Computed values

* cubic Ti3VN4 (Pm-3m): SCAN magnetic moment 0.24 μB/atom
* orthorhombic TaNiGe (Pnma), (010) slab, 3.7 Å thick film: HSE (remark: doubtful: it includes the strain energy of another functional's geometry) surface energy 2.09 J/m2
* tetragonal WAgCu (I4mm): EAM (force field) volume 15.8 Å³/atom
* hexagonal KPb2C2O6F (P6_3/mmc), sheet, 1L nanosheet: vdW-DF-C09 ionization potential 5.09 eV
* hexagonal Nb2WMoSe8 (P-6m2), neutral W-on-Se antisite (W_Se) (site 3 of 4), vs. pure elements, 36 atoms/cell: r2SCAN+D3(BJ) formation energy 4.92 eV
* tetragonal Sc5GaTe4 (I4/m), neutral Te vacancy (V_Te), 30-atom supercell: HSE density of states within about 0.4 eV of the Fermi level 0.423 states/eV per atom
* orthorhombic ordered InAs0.5Sb0.5 (Pmc2_1), neutral In-on-Sb antisite (In_Sb), vs. pure elements, 32 atoms/cell: GGA-PBEsol formation energy 1.41 eV
* monoclinic Ta6VMo5C2N6 (Cm), near configuration: r²SCAN density of states within about 0.4 eV of the Fermi level 0.431 states/eV per atom